Simulation summary

HfRhSn (P-62m); r2SCAN; interband ε2 (0.5 eV) 4.0; interband ε2 (0.75 eV) 9.8; interband ε2 (1 eV) 14; interband ε2 (1.25 eV) 26; interband ε2 (1.5 eV) 18; interband ε2 (2 eV) 20
Pt2InGe2 (C2/m); r2SCAN; mean interband ε2 from 800 to 2500 nm 21
La3Ag4Ga4 (Immm); r2SCAN; colour CIELAB (L*) 76; colour CIELAB (a*) -2; colour CIELAB (b*) 7; colour CIELAB (C*) 7
Mg2Ir5InSi2 (P4/mbm); r2SCAN; interband ε2 (0.5 eV) 100; interband ε2 (0.75 eV) 47; interband ε2 (1 eV) 23; interband ε2 (1.25 eV) 20; interband ε2 (1.5 eV) 19; interband ε2 (2 eV) 14
La9Al3N2 (P-3m1); r2SCAN; magnetisation 0.042 T; spin polarisation at Fermi level 2 %
CeCuSb2 (P4/nmm); r2SCAN; nearest neighbours (Cu–Sb) 2.66 Å; nearest neighbours (Sb–Sb) 3.08 Å; nearest neighbours (Ce–Sb) 3.25 Å
AgNiCoF6 (C2/c); r2SCAN+U; mean spins with what they induce (Ni) 2 μB; mean spins with what they induce (Co) 4 μB
TiRh2Cu (Pmmn); r2SCAN; colour CIELAB (L*) 81; colour CIELAB (a*) -5; colour CIELAB (b*) -3; colour CIELAB (C*) 6
Cs3CeY2Te6 (C2/m); r2SCAN+rVV10; sizes of spin moments (with spin-orbit coupling, Ce) 1.03 μB; net spin moment (with spin-orbit coupling) 0.99 μB per formula unit
K5TaO4Cl2 (Amm2); r2SCAN shifted to the HSE06 gap; refractive index at long wavelengths 1.61; electronic permittivity 2.59; refractive index at 589 nm 1.63; birefringence at long wavelengths 0.007; birefringence at 589 nm 0.007; Abbe number 46
SrAgMnCl6 (P-31c); r2SCAN+U+rVV10; states at the Fermi level per eV per atom of its element (Ag 4d) 0.40; states at the Fermi level per eV per atom of its element (Sr 4d) 0.017; states at the Fermi level per eV per atom of its element (Mn 3d) 0.35; states at the Fermi level per eV per atom of its element (Cl 3p) 0.19
Mn2TaTe3 (P21/m); HSE06; calculated band gap 0.00 eV
C6H4Br2 (P21/c); r2SCAN+rVV10; bulk modulus 11 GPa
LiRuO2 (Pnnm); r2SCAN; colour CIELAB (L*) 73; colour CIELAB (a*) 4; colour CIELAB (b*) 8; colour CIELAB (C*) 9
MnGa2TeS3 (P1); r2SCAN; band centre from the valence band top (filled shells, Te 5s) -10.44 eV; electrons per atom (filled shells, Te 5p) 4.4; band centre from the valence band top (filled shells, Te 5p) -1.86 eV; electrons per atom (filled shells, S 3p) 4.7; band centre from the valence band top (filled shells, S 3p) -2.84 eV
Hg4OF6 (P63mc); r2SCAN shifted to the HSE06 gap; refractive index at long wavelengths 1.96; electronic permittivity 3.84; refractive index at 589 nm 2.05; birefringence at long wavelengths 0.035; birefringence at 589 nm 0.011; onset of direct absorption at 1 per μm 1.81 eV